DFT results

Mo2As2P (Imm2) (Imm2 site ordering, fraction of unlike pairs = 10%) was studied in DFT-HSE06 (remark: doubtful: it includes the strain energy of another functional's geometry), where its E − E(Imm2 order, 30% unlike pairs) equals 12.50 meV per atom.